ordered YSc0.5In0.5N2 (R-3m, no. 166), (11-20) surface plane, 6.7-Å-thick slab; PBEsol; E_vac − E_VBM 3.31 eV
HfGeSi4N8 (Pm, no. 6); PBE; hole effective mass (harmonic mean over directions) 1.294 mₑ
GeC (R-3m, no. 166), (11-20) surface plane, 16.3-Å-thick slab; PBE; γ_surf 1.30 J m⁻²
arsenopyrite FeAsS, Sn-on-As substitution, doped with 25% tin; PBEsol; length of lattice vector a 5.745 Å; unit-cell edge length b 5.679 Å; lattice parameter c 5.749 Å; average distance from the impurity site to the 4 nearest atoms 2.502 Å; relative change in volume per atom 4.620 %